optB86b-vdW predicts that a HfSSe/HfSe2 van der Waals bilayer sliding from AbC AcB to AbC BaC stacking, upper HfSSe layer with S facing HfSe2, Se facing vacuum and Hf in between (sites lettered from the bottom, anions in capitals, strained to a common lattice) (remark: not checked against measurements) has a unit-cell parameter of 3.698 Å, an electrostatic potential step change (top − bottom, in vacuum) of -94.5 mV and a 2D switchable OOP polarization (half the absolute change in dipole moment per area) of 0.419 pC/m.

rev-vdW-DF2 gives a bilayer of SnSSe (S-Sn-Se from the bottom) on GaSe sliding from AbbA BcA to AbbA CaB stacking (sites lettered from the bottom, anions in capitals, strained to a common lattice) (remark: not checked against measurements) a unit-cell parameter of 3.771 Å, an electrostatic potential step change (top − bottom, in vacuum) of 103.4 mV and a 2D switchable OOP polarization (half the absolute change in dipole moment per area) of 0.458 pC/m.

optB86b-vdW gives a bilayer of MoSiGeN4 (N-Ge-N-Mo-N-Si-N from the bottom) on MoSi2N4 sliding from AbBcBbA BcCaCcB to AbBcBbA CaAbAaC stacking (sites lettered from the bottom, anions in capitals, strained to a common lattice) (remark: not checked against measurements) a unit-cell parameter of 2.927 Å, an electrostatic potential step change (top − bottom, in vacuum) of -219.9 mV, a 2D switchable OOP polarization (half the absolute change in dipole moment per area) of 0.974 pC/m and a peak interlayer shear stress (out of AbBcBbA BcCaCcB stacking) of 558 MPa.

rev-vdW-DF2 gives a bilayer of WSiGeN4 (N-Ge-N-W-N-Si-N from the bottom) on WSiGeN4 (N-Si-N-W-N-Ge-N from the bottom) sliding from AbBcBbA BcCaCcB to AbBcBbA CaAbAaC stacking (sites lettered from the bottom, anions in capitals) (remark: not checked against measurements) a fixed lattice constant (a = a_monolayer) of 2.959 Å, an electrostatic potential step change (top − bottom, in vacuum) of -162.3 mV, a 2D switchable OOP polarization (half the absolute change in dipole moment per area) of 0.719 pC/m, an ideal interlayer shear strength of 476 MPa, a 2D elastic tensor component C11 of one layer of 506.7 N/m and a 2D elastic tensor component C12 of one layer of 146.4 N/m.

r2SCAN+rVV10 gives a PtSSe/HfS2 van der Waals bilayer sliding from AbC AcB to AbC BaC stacking, upper PtSSe layer with S facing HfS2, Se facing vacuum and Pt in between (sites lettered from the bottom, anions in capitals, strained to a common lattice) (remark: not checked against measurements) a unit-cell parameter of 3.617 Å, an equi-biaxial in-plane strain ε∥ in HfS2 of -0.29 %, a biaxial lattice strain of the PtSSe layer (S-Pt-Se upward from the bottom) of 0.28 %, a magnitude of ΔV across a lone PtSSe layer on this lattice of 0.737 V, an electrostatic potential step change (top − bottom, in vacuum) of -109.8 mV and a 2D switchable OOP polarization (half the absolute change in dipole moment per area) of 0.486 pC/m.

DFT (LDA) predicts that 2D α-In2Se3-like AlGaS2Se with the bottom-to-top atomic sequence S-Al-Se-Ga-S (relaxed from a polar start, fourfold metal below and sixfold above) (remark: not checked against measurements; another form is lower than the polar one) has a unit-cell parameter of 3.597 Å, a thickness from atomic positions (z_max − z_min) of 6.05 Å, a middle anion height relative to the mean metal height, up positive of 0.329 Å, a perpendicular 2D polarization P⊥ (positive from bottom to top) of -13.97 pC/m and a voltage of the top-side vacuum with respect to the bottom-side vacuum of -1.578 V.

r2SCAN+rVV10 predicts that a bilayer of GaSe-type GaInS2 (S-Ga-In-S from the bottom) on PtSe2 sliding from AbC AccA to AbC BaaB stacking (sites lettered from the bottom, anions in capitals, strained to a common lattice) (remark: not checked against measurements) has a unit-cell parameter of 3.698 Å, an equi-biaxial in-plane strain ε∥ in PtSe2 of 0.30 %, a biaxial strain of the GaSe-type GaInS2 (S-Ga-In-S from the bottom) layer of -0.31 %, a magnitude of the electrostatic potential step across a lone GaSe-type GaInS2 layer on this lattice of 0.418 V, an electrostatic potential step change (top − bottom, in vacuum) of -81.4 mV and a 2D switchable OOP polarization (half the absolute change in dipole moment per area) of 0.360 pC/m.

DFT (LDA) predicts that a bilayer of PtSSe (S-Pt-Se from the bottom) on PtSSe (Se-Pt-S from the bottom) sliding from AcB CaB to AcB AbC stacking (sites lettered from the bottom, anions in capitals) (remark: not checked against measurements) has a fixed lattice constant (a = a_monolayer) of 3.596 Å, an electrostatic potential step change (top − bottom, in vacuum) of 256.6 mV, a 2D switchable OOP polarization (half the absolute change in dipole moment per area) of 1.136 pC/m, an activation energy for interlayer sliding of 33.68 meV per unit cell, an interlayer slip barrier per unit interface area of 3.007 meV/Å² and an ideal interlayer shear strength of 736 MPa.